First-principles data

rutile TiO2 with 2 Si for Ti in 8 formula units, one quasi-random cell, stress-free, space group Cm by HSE06 on r2SCAN+rVV10 geometries (remark: not checked against measurements) -> calculated energy band gap 3.50 eV
Ga-doped wurtzite Al0.67Sc0.33N with Ga on 8.33% of cation sites, (0001)-oriented film at +3% biaxial strain, single Al28Sc16Ga4N48 special quasirandom structure by DFT (r2SCAN) (remark: the same calculation in HSE06 missed its lab check) -> calculated energy band gap (counting any defect levels) 2.99 eV
monoclinic P21/c ZrO2 with 6.25% cation-site Y doping and 1.56% of O sites vacant for charge compensation, coherent with the (001) plane of the polar phase at -2% biaxial strain, in its own most stable orientation, one SQS supercell (Zr30Y2O63) by DFT (LDA) (remark: not checked against measurements) -> calculated energy band gap (counting any defect levels) 3.57 eV
Gd-doped wurtzite AlN with Gd on 8.33% of cation sites, biaxially strained (-3%) (0001) film, single Al44Gd4N48 SQS, coherent polarization reversal through the layered hexagonal phase by HSE06 on r2SCAN+rVV10 geometries (remark: 4f levels left out) -> calculated energy band gap (at the transition state) 3.40 eV